According to HSE06 ΔSCF on r²SCAN geometries, an O atom (neighbours Zn at 1.87 Å (which has 3 O), Zn at 1.95 Å (4 O), Ga at 2.04 Å (3 O); 2.96 Å from the defect) at an O vacancy (charge 0; the missing O was bonded to 1 In and 2 Ga; nearest metals Ga at 1.5 Å, In at 1.9 Å, Ga at 2.7 Å, Zn at 3.2 Å and Zn at 3.3 Å) in low-density a-InGaZnO4 (ρ = 4.75 g/cm³) (remark: not checked against measurements; a learned potential made the glass) has a core-electron binding energy shift ΔCEBE of O 1s from the O mean in the defect-free film of -0.09 eV. At the HSE06 ΔSCF on r²SCAN geometries level, an O atom (neighbours Zn at 1.92 Å (which has 4 O), Zn at 1.98 Å (4 O), In at 2.18 Å (6 O), In at 2.20 Å (6 O)) in amorphous indium-zinc oxide (1:5 In:Zn) (pristine, quenched model 1) (remark: not checked against measurements; a learned potential made the glass) shows a core-electron binding energy shift ΔCEBE of O 1s from the O mean in the defect-free film of -0.23 eV. According to r²SCAN ΔSCF on HSE06 geometries, an O atom (bonded to 1 H at 1.00 Å and 2 Si at 1.74 Å; bonded to the added H; 2.6 Å into the amorphous SiO2 from the interface) at interstitial H (charge +1; 3.0 Å into the amorphous SiO2 from the interface) in a stack of SiO2/Si(110) interface (remark: atoms' shifts narrowly missed their lab check; one small model of the interface) has an O 1s CLS vs. mean BE inside defect-free a-SiO2 of 3.15 eV. At the LAK ΔSCF on r²SCAN geometries level, an O atom (neighbours Ga at 1.86 Å (which has 5 O), In at 2.04 Å (5 O), In at 2.14 Å (6 O); H at 2.26 Å; 2.26 Å from the defect) at interstitial H (charge -1; as H on metal; nearest metals Ga at 1.5 Å, Ga at 2.1 Å, In at 2.8 Å, Ga at 2.8 Å and In at 2.9 Å) in amorphous indium-gallium oxide (1:2 In:Ga) (remark: not checked against measurements; a learned potential made the glass; usually not the lowest form at this charge; without the cell's charged background, about 0.2 eV higher per unit of positive charge) shows a core-electron binding energy shift ΔCEBE of O 1s from the O mean in the defect-free film of -0.35 eV.